Computed values

Within PBE+D3, Ga2AlAs3 in No. 44 is found to have an orientationally averaged effective hole mass (harmonic average) of 0.117 m_0. Within MACE-MPA-0 (machine-learned potential), FeCo7 in No. 69 is found to have a bulk elastic modulus of 178 GPa. A two-dimensional crystal of Sn3S2Te3Se was studied in rSCAN (remark: doubtful), where its conduction band minimum below the vacuum level equals 5.38 eV. CrPdOSe in Pm (+3% uniaxial strain along [100], other dimensions held) was studied in PET-OMat-S (machine-learned potential) (remark: doubtful: it relaxed to a cell whose proportions differ from the given one's by over 8%), where its ΔE vs. the undeformed cell equals 5.146 meV atom⁻¹ and its uniaxial stress σ (positive in tension) equals 3.214 GPa. ordered NiSi0.25Ge0.75 in No. 6 (+1% biaxial strain in the (010) plane) was studied in DFT-PBE, where its lattice parameter along the a axis equals 5.408 angstrom, its b equals 3.401 angstrom, its c lattice constant equals 5.858 angstrom, its theoretical density equals 7.409 g cm⁻³, its mean NN distance equals 2.345 angstrom and its minimum first-shell coordination distance d_min of Si equals 2.286 angstrom. Within DFT-r2SCAN, InBN2 in No. 187 is found to have a theoretical density of 5.455 g cm⁻³, a mean NN distance of 1.948 angstrom, a lattice parameter along the a axis of 3.374 angstrom, a c lattice constant of 4.743 angstrom and a B-site bond length averaged over the 5 nearest neighbours of 2.117 angstrom. Within DFT (LDA), RePt3SSe7 in No. 156 is found to have a volume per atom of 19.7 Å^3/atom. Within PW91, a two-dimensional crystal of Sb2S3 (-2% biaxial strain in its plane) is found to have an ionization energy of 6.13 eV. wurtzite MgTe in P63mc (+4.5% biaxial strain in the (10-10) plane) was studied in DFT-HSE06, where its computed direct band gap equals 2.730 eV. As measured, unstrained MgTe (β, wurtzite, P63mc) has a band gap of 3.49 eV (direct). BiGa3Se2Te4 in R3m (on the lattice of BiSb3Se2Te4) was studied in optB88-vdW, where its density of states N(E) averaged over approximately E_F ± 0.2 eV equals 0.347 states/eV per atom. CSi2 in No. 74 was studied in DFT-PBEsol, where its lattice parameter along the a axis equals 2.582 angstrom, its b equals 11.64 angstrom, its c lattice constant equals 4.835 angstrom, its theoretical density equals 3.116 g cm⁻³ and its mean NN distance equals 1.817 angstrom. Within DFT-PBEsol, a two-dimensional crystal of CoNi2Cl6 is found to have a heat of formation of -0.64 eV/atom. FeMnPdNi in Pmmm was studied in DFT-PBE, where its lattice parameter along the a axis equals 3.646 angstrom, its b equals 3.787 angstrom, its c lattice constant equals 3.806 angstrom, its theoretical density equals 8.718 g cm⁻³ and its mean NN distance equals 2.628 angstrom. YSc2InN4 in No. 119 was studied in PET-OMAD-S (machine-learned potential), where its heat of formation equals -1.41 eV/atom. KNaSe in No. 129 was studied in LDA (VWN), where its computed direct band gap equals 2.018 eV. ordered Sn0.375Si0.125Ge0.5 in No. 146 (-1% biaxial strain in the (0001) plane) was studied in DFT-r2SCAN, where its lattice parameter along the a axis equals 10.19 angstrom, its c lattice constant equals 6.485 angstrom, its theoretical density equals 5.769 g cm⁻³, its mean NN distance equals 2.520 angstrom, its minimum first-shell coordination distance d_min of Si equals 2.381 angstrom and its distance from Si to its farthest first-shell neighbor equals 2.563 angstrom.